DFT results

Task: estimate the r2SCAN result for cubic AcRhTe (space group F-43m, No. 216) (remark: the crystal is unstable).
Answer: energy to give off solid Te 0.31 eV per atom